[r2SCAN+rVV10] a free-standing (110) film of 8 cation layers cut from rutile (P42/mnm) GeO2, bare (remark: the same calculation in HSE06 missed its lab check; the k-mesh can miss a band edge): ionisation potential from the bulk valence band maximum averaged over the two faces = 8.48 eV
[one-shot HSE06 on r2SCAN+rVV10 orbitals and geometries] unsupported 6-cation-layer (010) slab cleaved from ferroelectric o-Hf0.5Zr0.5O2 (Pca21), polar axis c, Hf and Zr in alternate planes, 2×1 cell, bare, doped with 2 Gd for Hf and 1 O vacancy per 53 Å² cell, dopants in the second cation layer (remark: not checked against measurements; includes a move of the O vacancy to the surface; the k-mesh can miss a band edge; 4f levels left out): vacuum level on the side nearer the dopants minus the valence band edge energy = 8.05 eV, ionization energy at the surface far from the dopants = 8.85 eV, surface electron affinity on the side of the slab closer to the dopants = 2.70 eV, EA (far face) = 3.50 eV, calculated VBM–CBM gap (counting any surface states) = 5.3 eV
[one-shot HSE06 on r2SCAN+rVV10 orbitals and geometries] vacuum-separated Hf0.5Zr0.5O2 (-111) slab containing 6 cation layers and constructed from the monoclinic structure (space group P21/c), Hf and Zr in alternate planes, bare, doped with 1 N for O and 1 F for O per 44 Å² cell, dopants in the middle layers (remark: not checked against measurements; the k-mesh can miss a band edge): IE (higher-E_vac face) = 7.63 eV, ionisation energy on the lower-vacuum-level side = 7.50 eV, electron affinity (EA) at the higher-vacuum-level face = 2.51 eV, electron affinity of the surface with the lower vacuum level = 2.38 eV, calculated VBM–CBM gap (counting any surface states) = 5.1 eV
[one-shot HSE06 on r2SCAN+rVV10 orbitals and geometries] (11-20)-cut slab of B4 (wurtzite, P63mc) GaN with 10 cationic layers and vacuum on both sides, with 3 H2O taken up on each face per 29 Å² cell (remark: this method missed its lab check; sensitive to the arrangement of H; the k-mesh can miss a band edge): ionisation potential from the bulk valence band maximum averaged over the two faces = 6.23 eV
[one-shot HSE06 on r2SCAN+rVV10 orbitals and geometries] (100)-cut slab of B1-MgO (Fm-3m) with 7 cationic layers and vacuum on both sides, 3×3 cell, bare, doped with 1 Sr for Mg per 79 Å² cell, dopants in the middle layers (remark: not checked against measurements; the k-mesh can miss a band edge): VBM depth below the mean vacuum level of the two faces = 6.25 eV, χ (mean of both faces) = 1.16 eV, calculated VBM–CBM gap (counting any surface states) = 5.1 eV
[r2SCAN+rVV10] a free-standing (010) film of 6 cation layers cut from monoclinic (P21/c) ZrO2, with 1 × (3 O replaced by 2 N) on each face per 27 Å² cell (remark: the same calculation in HSE06 missed its lab check; the k-mesh can miss a band edge): ionisation potential from the bulk valence band maximum averaged over the two faces = 6.13 eV
[one-shot HSE06 on r2SCAN+rVV10 orbitals and geometries] a free-standing (-111) film of 6 cation layers cut from monoclinic (P21/c) ZrO2, 2×1 cell, bare, doped with 2 Y for Zr and 1 O vacancy per 89 Å² cell, dopants in the second cation layer (remark: not checked against measurements; includes a move of the O vacancy to the surface; the k-mesh can miss a band edge): vacuum level on the side nearer the dopants minus the valence band edge energy = 7.28 eV, ionization energy at the surface far from the dopants = 7.59 eV, surface electron affinity on the side of the slab closer to the dopants = 2.14 eV, EA (far face) = 2.45 eV, calculated VBM–CBM gap (counting any surface states) = 5.1 eV